DFT results

Within ωB97M-V/SMD//B3LYP-D4 with no outer waters, the aqueous-phase conversion of [Ta(C<sub>2</sub>O<sub>4</sub>)<sub>2</sub>(OH)<sub>2</sub>(H<sub>2</sub>O)]⁻ to [Ta(C<sub>2</sub>O<sub>4</sub>)<sub>3</sub>(H<sub>2</sub>O)<sub>2</sub>]⁻ by C<sub>2</sub>H<sub>2</sub>O<sub>4</sub> with release of H<sub>2</sub>O (ligand, in any protonation state: oxalate) (remark: not checked against measurements, and ωB97M-V/SMD's mean absolute error on binding constants is 9.3 log units) is found to have a log10 of the equilibrium constant at 25 °C of 0.4 and a standard Gibbs energy of reaction at 25 °C of -2.3 kJ/mol.
the reaction [Ge(OH)<sub>4</sub>] + C<sub>4</sub>H<sub>6</sub>O<sub>5</sub> ⇌ [Ge(C<sub>4</sub>H<sub>5</sub>O<sub>5</sub>)(OH)<sub>3</sub>] + H<sub>2</sub>O in aqueous solution (ligand, in any protonation state: L-malate) was studied in LC-ωPBE-D3(BJ)/SMD//B3LYP-D4 with no outer waters (remark: not checked against measurements, and ωB97M-V/SMD's mean absolute error on binding constants is 9.3 log units), where its log10 of the equilibrium constant at 25 °C equals -3.0.